First-principles data

With r2SCAN, we obtain for La3TiIn12 (space group P4/mmm) a magnetization M of 0.0 μB/atom.
With r2SCAN+rVV10, we obtain for VSeS (space group R-3m, No. 166) a magnetization M of 0.3 μB/atom.
With r2SCAN, we obtain for Sc5FeCu4 (space group P4/mmm, No. 123) a magnetization M of 0.1 μB/atom.
Calculations on Zr3Ni8Au (space group P3m1, No. 156) with r2SCAN yield a magnetization M of 0.0 μB/atom.
Calculations on GdCl2F (space group C2/c) with r2SCAN yield a magnetization M of 0.0 μB/atom.
With r2SCAN, we obtain for Co4Ir3 (space group P-1) a magnetization M of 1.5 μB/atom.
With r2SCAN+rVV10, we obtain for NaOsCl6 (space group R-3) a magnetization M of 0.0 μB/atom.
Calculations on CrPd12Ag3 (space group P4/mmm, No. 123) with r2SCAN yield a magnetization M of 0.0 μB/atom.